Calculated properties

compound  space group  case  functional  remark  WF [eV]
ZrMnGe  No. 62  (010) face, 5.6-Å-thick slab  SCAN+rVV10  doubtful  4.22